Simulation summary

| Formula | Space group | Method | Cell volume per atom [Å³/atom] |
|---|---|---|---|
| PbCdTe2 | P3m1 | PBEsol | 39 |